Within r²SCAN, Mg2Si [Fm-3m] (+3% shear strain between [001] and [110]) is found to have a mean distance to the nearest neighbour of 2.708 Å, a shortest distance from Si to its first shell of neighbours of 2.708 Å and a longest distance from Si to its first shell of neighbours of 2.774 Å. monoclinic Nb₂Ta₂CN [Pm] was studied in GGA-PBEsol, where its volume equals 13.5 Å³ per atom. Within TPSS, L12 MnNi3 [Pm-3m] (-1% uniaxial strain along [110]) is found to have a density of states within about 0.2 eV of the Fermi level of 0.842 states/eV per atom, a mean Fermi velocity of 3.013 10⁵ m/s, a spin polarisation near the Fermi level of 4.20 % and a largest spin moment on one atom of 3.320 μB. Experiment gives unstrained MnNi3 (Pm-3m) an ordered moment of 3.2 μB (for Mn, ordered alloy). monoclinic Li₅AlO₄ (pentalithium aluminate) [P2/m] was studied in MS-PBEl (remark: doubtful), where its hole mass (harmonic mean over directions) equals 1.945 m_e. trigonal Zr₂O (zirconium oxide) [P3̄m1] was studied in r²SCAN, where its density equals 6.825 g/cm³, its mean distance to the nearest neighbour equals 2.319 Å, its lattice constant a equals 3.276 Å, its lattice constant c equals 5.193 Å and its mean distance from the Zr site to its 3 nearest neighbours equals 2.319 Å. Within HSE, orthorhombic V-Cr compound VCr₃ [Immm] is found to have a lowest optical phonon at the zone centre (negative if imaginary) of 225.6 cm⁻¹. Within LDA, PtSSe [R-3m] is found to have a volume of 19.0 Å³ per atom. Within LDA, alpha-aluminum fluoride is found to have a formation energy of -3.79 eV per atom. In the lab, AlF3 (R-3c) shows a formation enthalpy of -356 kcal/mol, or -3.859 eV/atom (298 K). Within PBEsol+D3(BJ), wurtzite MgSe [P63mc] (-1% biaxial strain in the (0001) plane) is found to have a static dielectric constant of 7.0. tetragonal Rb₂PBr₅ [I4mm] was studied in HSE (remark: without LO-TO splitting), where its highest zone-center phonon equals 394 cm⁻¹. RaAg2Cl6 [Immm] was studied in vdW-DF-cx, where its formation energy equals -1.19 eV per atom. monoclinic ordered CdS₀.₈Se₀.₂ [Cm] (uniaxially strained by +3% along [010]) was studied in PET-OMat-S (machine-learned potential), where its volume equals 27.1 Å³ per atom.